DFT results

| formula | space group | case | method | result |
|---|---|---|---|---|
| IrPt2Al2 | P-3m1 | - | r2SCAN | density of states within about 0.2 eV of the Fermi energy 0.231 states/eV per atom |
| tetragonal Al2Cu2NiIrTi2 | P-4m2 | - | BLYP | density of states within about 0.2 eV of the Fermi energy 0.661 states/eV per atom |
| hexagonal Au2Sc3Mg3 | P-62m | - | r2SCAN | density of states within about 0.2 eV of the Fermi energy 0.751 states/eV per atom |
| CoFI | P21/m | - | LDA | density of states within about 0.2 eV of the Fermi energy 1.192 states/eV per atom; spin polarization near EF -84.71 %; largest on-site spin moment 2.413 Bohr magnetons |
| AuPbBi | F-43m | - | HSE06 | density of states within about 0.2 eV of the Fermi energy 0.310 states/eV per atom; average Fermi velocity 8.719 10⁵ m/s |
| MgCd3 | Pm-3m | on the lattice of MgIn3 | r2SCAN | density of states within about 0.2 eV of the Fermi energy 0.401 states/eV per atom; average Fermi velocity 12.76 10⁵ m/s |
| hexagonal Pt6SrB2 | P6/mmm | - | vdW-DF-cx | density of states within about 0.2 eV of the Fermi energy 0.275 states/eV per atom |
| YPd2Al | P63/mmc | - | vdW-DF | density of states within about 0.2 eV of the Fermi energy 0.545 states/eV per atom |
| hexagonal TiZrGe | P-62m | - | PBEsol | density of states within about 0.2 eV of the Fermi energy 0.631 states/eV per atom; Hill shear modulus 84.39 GPa; Young's modulus (Voigt–Reuss–Hill average) 211.2 GPa; elastic stiffness constant C11 255.5 GPa; elastic stiffness constant C12 77.00 GPa; elastic stiffness constant C13 103.7 GPa |
| hexagonal Au2Nb | P6/mmm | at 8 GPa | WC | density of states within about 0.2 eV of the Fermi energy 0.308 states/eV per atom; average Fermi velocity 6.302 10⁵ m/s |
| hexagonal Cd5Mg | P-62m | - | r2SCAN | density of states within about 0.2 eV of the Fermi energy 0.243 states/eV per atom; direction-averaged Drude plasma frequency 6.630 eV; Drude ħω_p (ab-plane component) 5.843 eV; unscreened plasma frequency along c 7.975 eV; bulk resistivity × MFP, directional mean 14.14 10⁻¹⁶ Ω m²; (ρλ)_ab 16.99 10⁻¹⁶ Ω m² |
| tetragonal Pt3Mg2Ca | P4/mmm | - | r²SCAN+SOC | density of states within about 0.2 eV of the Fermi energy 0.261 states/eV per atom |
| rhombohedral Cu2PtLa | R3m | - | HSE06 | density of states within about 0.2 eV of the Fermi energy 0.335 states/eV per atom; average Fermi velocity 5.793 10⁵ m/s |
| Y4AuZn2Al | R-3m | - | r2SCAN | density of states within about 0.2 eV of the Fermi energy 0.592 states/eV per atom |
| rhombohedral Al3Pt4La | R-3m | +1.5% biaxial strain in the (11-20) plane | r²SCAN-L | density of states within about 0.2 eV of the Fermi energy 0.266 states/eV per atom |
| MgTiRuIr | F-43m | +2% biaxial strain in the (111) plane | PBEsol | density of states within about 0.2 eV of the Fermi energy 0.720 states/eV per atom; average Fermi velocity 4.320 10⁵ m/s; strain energy 11.56 meV per atom; direction-averaged in-plane stress σip (positive for tension) 6.362 GPa |
| trigonal SrSbAs | P3m1 | on the lattice of BaSbAs | WC | density of states within about 0.2 eV of the Fermi energy 0.269 states/eV per atom |
| orthorhombic NiAl (nickel monoaluminide) | Pmmn | - | HSE12s | density of states within about 0.2 eV of the Fermi energy 0.351 states/eV per atom; average Fermi velocity 7.244 10⁵ m/s |
| monoclinic Al6ZnSr2 | C2/m | - | r²SCAN+SOC | density of states within about 0.2 eV of the Fermi energy 0.336 states/eV per atom |
| triclinic CrTi5 | P-1 | - | r2SCAN | density of states within about 0.2 eV of the Fermi energy 1.109 states/eV per atom |
| tetragonal RuSrSi3 | I4mm | on the lattice of SrRuGe3 | rev-vdW-DF2 | density of states within about 0.2 eV of the Fermi energy 0.579 states/eV per atom |
| rutile vanadium(IV) oxide | - | +1% uniaxial strain along [110] | LAK | density of states within about 0.2 eV of the Fermi energy 0.430 states/eV per atom; spin polarization near EF 100 %; largest on-site spin moment 1.141 Bohr magnetons |
| SnSi4Ge2C | Pm | - | PBEsol | density of states within about 0.2 eV of the Fermi energy 0.136 states/eV per atom |
| cubic Zr3MgC | Pm-3m | - | PBEsol | density of states within about 0.2 eV of the Fermi energy 0.551 states/eV per atom; Hill shear modulus 85.48 GPa; Young's modulus (Voigt–Reuss–Hill average) 209.3 GPa; elastic stiffness constant C11 269.7 GPa; elastic stiffness constant C12 55.12 GPa; elastic stiffness constant C44 73.39 GPa |